First-principles data

Crystal & Case & Method & Remark & Result \\
\hline
hydroxylated wurtzite ZnO(0001), with 5.6 bridging OH per nm² & surface O atom (bonded to 2 H and Zn; donating an H bond to O, donating an H bond to S; 0.6 Å above the adsorbate-free surface's top heavy atom) beside reacted H2S (split into SH (on Zn) and H (on O)), coverage 0.92 per nm² & HSE06 ΔSCF on r2SCAN+rVV10 geometries & its lab check passed, but had no case like this; the slab has an unscreened polarization field; the slab's own field lowers the top's lines by roughly 0.2 eV against the substrate's; other products may be lower & O 1s BE (vs. E_vac of the adsorbate-free surface, one-point calibration to experiment) 535.97 eV; ΔBE(O 1s) vs. the substrate peak 2.85 eV \\
gas-phase dissociative electron attachment e⁻ + InMe(Me-amd) → InMe + Me-amd⁻ & Me-amd: N,N'-dimethylacetamidinato & r2SCAN-D4//ωB97X-D3(BJ) & not checked against measurements & 0 K thermochemical limit for the reaction 0.40 eV \\
amorphous Al₂O₃ with 7.2×10¹⁴ OH/cm² & reaction O-[C3H9Si]* + MoO2Cl2 → O-MoOCl2(O[C3H9Si])* at a full inhibitor layer of hexamethyldisilazane (bound by SiMe3(NHSiMe3) + H* → SiC3H9* + SiC3H11N; 2.7 per nm²), 1.11 nm² cell & r2SCAN+rVV10 & one patch of a glass that a learned potential made; the slab has a lower form & shorter active Si-O distance in the transition state 1.94 angstrom; max of the two reacting Si-O distances at the TS 2.01 angstrom; r‡(Mo–O) for the reacting atoms 2.03 angstrom \\
single Cr_ad on Si(111) with all top-layer Si atoms singly H-terminated & - & rev-vdW-DF2 & the same calculation in r2SCAN+rVV10 missed its lab check on metal adatoms & energy of adsorption from the free atom (negative for stable adsorption) -1.093 eV \\